Computed values

compound & symmetry & system & functional & remark & result \\
\hline
the reaction CH3OH* → CH3* + OH* on Mo(110) precovered with 10.7 F per nm² & - & 1.12 nm² cell & r2SCAN+rVV10//rev-vdW-DF2 & not checked against measurements; the layer rearranges into a lower form than its reference; the layer has a lower arrangement that the search missed & reaction energy (each species adsorbed separately) -1.48 eV \\
an isolated pair of neutral H and O atoms & - & lowest electronic state found, classical scattering by the repulsive part of the potential, H striking O at rest, by laboratory energy & scalar-relativistic r2SCAN & not checked against measurements & nuclear stopping cross section (at 106 eV) 4.42 eV Å²; nuclear stopping cross section (at 319 eV) 5.37 eV Å²; nuclear stopping cross section (at 1063 eV) 4.52 eV Å² \\
tetragonal ordered Ge0.25Si0.75 & P-4m2 & Si-site Y, ordered alloy, Wyckoff position 2g with 2 Si and 2 Ge neighbors at an average distance of 2.38 Å & r2SCAN with HSE06 band edges & this method missed its lab check & highest stable charge 1 e; lowest stable charge -1 e \\
ScGe2 & Cmcm & (010) top surface, current along [001], single crystal with fully diffuse surfaces & r2SCAN + a Boltzmann size-effect model & not checked against measurements; its bulk resistivity comes from a calculation that missed its lab check & thin-film resistivity at 295 K (5 nm thick) 19.7 μΩ cm; thin-film resistivity at 295 K (10 nm thick) 16.5 μΩ cm; thin-film resistivity at 295 K (20 nm thick) 14.8 μΩ cm \\